Computed values

interstitial H atom in amorphous InGaSnZnO of composition In:Ga:Sn:Zn = 2:1:1:2
functional: hybrid DFT (HSE06)
remark: a learned potential made the glass; not checked against measurements; some of its traps are shallow in r2SCAN, and may ionise in a larger cell
standard deviation over sites of the energy as a hydroxyl beside two trapped electrons less that as a hydride (charge -1): 0.42 eV

diffusion of the pair of substitutional Zn and a vacancy on Al sites along the coincidence interface of Al3Sc(111) with O-terminated α-quartz SiO2(0001), commensurate 3:4 interface supercell, rotated 30°, SiO2 strained 1.7%/1.7%
functional: DFT (PBEsol)
remark: the same calculation in r2SCAN missed its lab check; an idealized interface; a lower structure may exist
migration barrier (along [10-1]): 2.53 eV
migration barrier (along [-12-1]): 2.53 eV
migration barrier in the easiest direction minus the bulk's: 1.51 eV
migration barrier in the easiest direction minus the bulk's, plus the segregation energy: -0.42 eV

Rh(C2H4)2 adsorbed on the Al(CH3)-precovered (4.0 nm⁻²), Al/Rh-terminated RhAl(110) surface, periodic surface cell of 1.01 square nanometres
functional: rev-vdW-DF2
remark: an adsorbed state may be short-lived
shortest bond from adsorbate Rh to surface Al: 2.46 Å
shortest bond from adsorbate Rh to surface Rh: 2.94 Å
longest Rh-C bond length within the adsorbate: 2.24 Å
longest C-C bond length within the adsorbate: 1.41 Å

h-BN-like ZnO with 8.33% Cd substitution on the cation sublattice, layers constrained to be planar, film constrained in plane to the (0001) net of the wurtzite phase, equibiaxial strain 0%, alloy modeled by one Zn44Cd4O48 SQS
functional: DFT (r2SCAN)
remark: not checked against measurements
lattice constant a: 3.267 Å
lattice constant c: 4.923 Å

amorphous In-Ga oxide (In:Ga = 2:1), H atom (neighbours Ga at 1.61 Å (which has 3 O), In at 2.07 Å (4 O); nearest O at 2.46 and 2.53 Å) at an O vacancy holding one H (charge 0; as H on metal; the missing O was bonded to 2 In and 2 Ga; nearest metals In at 1.8 Å, Ga at 2.1 Å, In at 2.5 Å, Ga at 2.9 Å and In at 3.0 Å)
functional: HSE06 on r²SCAN geometries
remark: a learned potential made the glass; it may ionize in a larger cell; this form is never the stable one in HSE06
net s spin on the atom (in its PAW sphere): 0.026 electrons

short-circuited IrAl(110)/wurtzite AlN(0001)/IrAl(110) capacitor, 8 cation planes thick, CsCl-type IrAl strained to fit the film, abrupt single-domain model, polarized from bottom to top, with one N moved from the film's outermost layer into the electrode at the bottom interface, one per 83 Å², neutral cell
functional: r²SCAN+rVV10
remark: not checked against measurements; the electrode is strained by up to 5.8%; an electrode reconstructed; the defect may be spread over several sites
distance from the emptied site to the nearest Ir (after relaxation): 1.21 Å

reactant-side complex (gas-phase protolysis, Sn(CH3O)2(CH3)2 + CH3OH → Sn(CH3O)3(CH3) + CH4), S = 0
functional: r²SCAN-D4//ωB97X-D3(BJ)
remark: not checked against measurements
enthalpy at 298 K relative to the separated reactants: -40.0 kJ/mol

Ga2O3 in the amorphous phase, O atom (bonded to 2 Ga; 3.89 Å from the defect) at an O vacancy (charge +2; the missing O was bonded to 3 Ga; nearest metals Ga at 1.8 Å, Ga at 2.5 Å, Ga at 2.5 Å, Ga at 2.5 Å and Ga at 3.1 Å)
functional: DFT (r2SCAN)
remark: not checked against measurements; a learned potential made the glass; includes a lasting rearrangement of the glass; without the cell's charged background, about 0.2 eV higher per unit of positive charge; with the core hole its sign may differ
initial-state O 1s binding-energy shift (relative to its element's mean in the defect-free film): -0.76 eV
initial-state O 1s binding-energy shift (relative to the same atom without the defect): -0.01 eV

hafnon (hafnium orthosilicate), Co_i diffusion, path: the lowest for long-range travel along one line, charge 0
functional: DD-r²SCAN
remark: not checked against measurements
migration barrier: 0.64 eV

monoclinic zirconium dioxide [P21/c], F-Ga pair (FO–GaZr), net charge -2, at the O lattice position having 3 Zr atoms 2.05 to 2.16 Å away
functional: DFT (r2SCAN)
remark: such values missed their lab check, which had only other elements
initial-state Zr 3d binding-energy shift from the perfect crystal (one atom 2.8 Å from the defect's centre): -0.22 eV
initial-state Zr 3d binding-energy shift from the perfect crystal (one atom 3.1 Å from the defect's centre): -0.15 eV
initial-state Zr 3d binding-energy shift from the perfect crystal (one atom 3.3 Å from the defect's centre): -0.55 eV
initial-state Zr 3d binding-energy shift from the perfect crystal (one atom 3.5 Å from the defect's centre): -0.59 eV
initial-state Zr 3d binding-energy shift from the perfect crystal (one atom 4.0 Å from the defect's centre): -0.50 eV

reaction SiH3Cl* → SiH3* + Cl* on Si-terminated MnP-type RhSi(011) (axes b < a < c) precovered with 4.4 CH2CHCH2 per nm², periodic surface cell of 1.58 square nanometres
functional: harmonic transition-state theory on r²SCAN+rVV10//rev-vdW-DF2
remark: the same calculation in rev-vdW-DF2 missed its lab check on clean surfaces' barriers; an adsorbed state may be short-lived; the layer rearranges into a higher form than its reference, and a lower one may exist; the path may rise further; only an estimate, as no saddle converged
log10 of the forward rate constant in s⁻¹ (200 °C): -2.1
log10 of the forward rate constant in s⁻¹ (300 °C): 0.3
log10 of the forward rate constant in s⁻¹ (400 °C): 1.9

2H-tungsten disulphide [P63/mmc], Cl-H pair (Cl_S–H_i), 2H polytype, at the measured lattice, charge -1, Cs symmetry, local vibrational mode: the 2nd highest of 5
functional: DFT (PBEsol)
harmonic wavenumber: 1289 cm-1